Task: estimate the HSE06 hybrid DFT result for the (0001) surface of Ti2Pt3Zn2 [R-3m] (13.2 Å film).
Answer: electronic density of states near the Fermi level (within about 0.2 eV) 0.311 states/eV per atom

Q: What does HSE06 hybrid DFT give for fcc Pt?
A: The electronic density of states near the Fermi level (within about 0.2 eV) is 1.425 states/eV per atom and the mean magnitude of the group velocity on the Fermi surface is 5.041 10⁵ m/s.

Q: What does DFT-LDA give for a thin film exposing the (001) face of RuNiSi (thickness: approx. 10 Å, indexing: ordered cell)?
A: The electronic density of states near the Fermi level (within about 0.2 eV) is 0.966 states/eV per atom.

Q: What does DFT (PBEsol) give for a Pt$_{3}$Ni$_{7}$(110) slab [No. 25] (8.4 Å thick film)?
A: The electronic density of states near the Fermi level (within about 0.2 eV) is 1.702 states/eV per atom, the spin polarization near the Fermi level is -62.48 % and the largest local magnetic moment (spin contribution) is 0.792 μB.